Calculated properties

When Ga3AlO6 [Cm] (+2% uniaxial strain along [010], other dimensions held) is calculated with DFT-LDA, the effective mass of electrons is 0.27 m_0.

We ran DFT (PBEsol) on HfTi$_{2}$Nb$_{3}$N$_{6}$ [C2/m, #12] and found that its shortest bond length from Nb to its first coordination sphere is 2.145 Å and its maximum distance from Nb to its first-shell neighbors is 2.262 Å.

We ran MACE-MPA-0 (machine-learned potential) on Ba3Ti2SnO9 [Pmm2] (+4.5% uniaxial strain along [010], other dimensions held) and found that its E$_{strain}$ is 18.98 meV/atom and its uniaxial tensile stress (negative in compression) is 9.004 GPa.

We ran DFT (PBEsol) on AgCoO$_{4}$ [Amm2, #38] and found that its V/N is 10.4 Å3/atom.